PET-OMat-S (machine-learned potential) run on Bi3Ga7NP3 (R3m) finished: atomic volume = 24.5 Å³/atom
r²SCAN run on Cs4BeAs2 (R-3m) finished: atomic volume = 43.5 Å³/atom
r²SCAN run on HgS2Sn (P-3m1) finished: atomic volume = 26.7 Å³/atom
GGA-PBEsol run on K2SnH6 (P-3m1) finished: atomic volume = 13.8 Å³/atom
MS-B86bl run on Au2CdSe4Sn (I-42m) finished: atomic volume = 27.8 Å³/atom
HSE run on MoNbP3V (R3) finished: atomic volume = 14.2 Å³/atom
HISS run on CsFr3H4Pt2 (Amm2) finished: atomic volume = 27.5 Å³/atom
r²SCAN+rVV10 run on PdPtNi2GeSi (P4mm) finished: atomic volume = 12.9 Å³/atom